We ran PBEsol on Li7TaO6 [R3] (-0.75% uniaxial strain along [1-100]) and found that its calculated lowest direct band-gap energy E$_{dir}$ is 4.670 eV.
When LaLuAl$_{2}$O$_{6}$ [R32] (biaxial ε$_{∥}$ = +2.4%, (0001) plane) is calculated with PBEsol, the direction-averaged in-plane stress σ$_{ip}$ (positive for tension) is 10.66 GPa.